DFT results

Task: estimate the GGA-PBEsol result for rhombohedral NiAg in R3̄m.
Answer: elastic modulus C12 125.8 GPa, elastic modulus C13 98.55 GPa, elastic modulus C33 246.3 GPa, elastic modulus C44 40.70 GPa, largest local magnetic moment (spin contribution) 0.569 μB and Hill-averaged Poisson ratio 0.352